Simulation summary

Hg₄ZnS₅ (R3m, no. 160), (11-20) surface, 4.2 Å thick layer
functional: HSE06+D4
ionization energy: 6.29 eV

zinc difluoride, thin film exposing the (001) face, with a thickness of about 8 Å
functional: HSE06@PBE
ionization energy: 9.54 eV

Ba₂InBi (Amm2, no. 38), (1 1 0) surface, 7.2 Å thick layer
functional: revPBE
ionization energy: 2.63 eV

RbInBr₄ (P2₁/c, no. 14), (0 1 0) surface, 10.8 Å thick layer
functional: PBEsol
ionization energy: 6.75 eV

Ga₂CO (R3m, no. 160), (11-20) surface, 8.2 Å thick layer
functional: PBEsol
ionization energy: 5.04 eV

copper gallium disulfide (Pmn2₁, no. 31), (1 0 0) surface, 3.8 Å thick layer
functional: PW91
ionization energy: 5.29 eV

Bi₄Sb₂Te₉ (C2/m, no. 12), free-standing 2D crystal, number of layers: 1
functional: rVV10
ionization energy: 5.36 eV

gallium(III) nitride, thin film exposing the (10-10) face, with a thickness of about 8 Å
functional: PBEsol
ionization energy: 5.73 eV